First-principles data

Q: What does r2SCAN+rVV10 give for N1 O4 Ru1 W1 [No. 2]?
A: The calculated energy gap is 0.36 eV.

Q: What does r2SCAN+rVV10 give for Co1 Ga2 Se3 [No. 12]?
A: The ΔHf is -0.37 eV per atom.

Task: estimate the r2SCAN+U result for lithium manganate(V) [No. 62].
Answer: largest atomic magnetic moment 1.56 μ_B, saturation magnetic polarisation Js 0.00 T and energetic preference for ferromagnetism over the lowest-lying alternative ordering -1 meV per magnetic atom

Task: estimate the r2SCAN meta-GGA result for Co3 Si1 Sn1 [No. 38] (remark: the magnetic order is undecided).
Answer: largest atomic magnetic moment 2.04 μ_B, saturation magnetic polarisation Js 0.68 T, magnitude of the spin polarization at the Fermi level 18 % and energetic preference for ferromagnetism over the lowest-lying alternative ordering 1 meV per magnetic atom

Q: What does r2SCAN meta-GGA give for O5 Rh2 Zr1 [No. 2]?
A: The density is 6.74 g/cc and the energy of cohesion is 5.68 eV per atom.

Task: estimate the HSE06 hybrid DFT result for As1 Br1 Mg2 [No. 166].
Answer: ΔHf -0.98 eV per atom

Task: estimate the r2SCAN+rVV10 result for Cd3 Te4 Tl2 [No. 6] (spin polarization neglected).
Answer: cell volume per atom 33.9 Å³ per atom

Q: What does r2SCAN meta-GGA give for Ag1 Fe2 Na1 S4 [No. 82]?
A: The compression modulus is 52 GPa.